At the PET-OMAD-S (machine-learned potential) level, the (11-20) surface of SrCa2Zn2Ga2 (R-3m) (6.7 Å film) shows a surface energy σ of 0.76 J/m2.
According to DFT (LDA), the (001) surface plane of tetragonal cadmium diarsenide (P41212) (15.4 Å film) (remark: doubtful: it includes the strain energy of another functional's geometry) has a surface energy σ of 0.40 J/m2.
According to WC, the (110) surface of NbWGe4 (C2/m) (12.4 Å film) (remark: doubtful: it includes the strain energy of another functional's geometry) has a surface energy σ of 1.82 J/m2.
According to DFT-PBEsol, the (100) surface plane of tetragonal InCuAg2S4 (I-4) (11.2 Å film) has a surface energy σ of 0.41 J/m2.
According to vdW-DF3-opt1, the (100) surface plane of orthorhombic AuNb5 (Cmmm) (6.9 Å film) (remark: doubtful: it includes the strain energy of another functional's geometry) has a surface energy σ of 2.41 J/m2.
At the DFT-PBEsol level, the (100) surface of GaAl2PSb2 (Imm2) (8.4 Å film) shows a surface energy σ of 0.62 J/m2.
At the PET-OMat-S (machine-learned potential) level, the (110) surface plane of tetragonal Ni4PtCo4 (I4/mmm) (5.3 Å film) shows a surface energy σ of 2.68 J/m2.
At the DFT-HSE06 level, the (11-20) surface plane of hexagonal Nb3TaC2N2 (P-6m2) (6.0 Å film) (remark: doubtful: it includes the strain energy of another functional's geometry) shows a surface energy σ of 3.12 J/m2.